{"compound": "bare W(110) surface relative to amorphous SiO2 with 4.1 OH nm⁻²", "system": "initial uptake of Hf(NO3)4 after the inhibitor (dimethylamino)trimethylsilane (100 Pa; a layer with a one-molecule gap in each cell wherever it stays), precursor pressure of 10 Pa", "method": "transition-state theory on rev-vdW-DF2//r²SCAN+rVV10 (no better than guessing on published processes)", "remark": "this method missed its lab check on sticking probabilities; first steps on ideal surfaces, not a film's selectivity; one patch of a glass that a learned potential made; the slab has a lower form; this approach missed its lab check on selectivity; uptake on SiO2 may be too high; uptake on W(110) may be too high", "log10 of the uptake rate on W(110) over that on SiO2 (150 °C)": 4.7, "log10 of the uptake rate on W(110) over that on SiO2 (250 °C)": 4.1}